compound  symmetry  method  remark  energy of mixing from SrCu3O4 and SrCo3O4 in the P4/mmm structure [meV/atom]
SrCoCu2O4  P4/mmm  PBEsol+SOC  doubtful: the cell and its end members may not have kept one structure  -32.34
SrCo$_2$CuO$_4$  P4/mmm  optB88-vdW+U  doubtful: it includes the strain energy of another functional's geometry  -33.44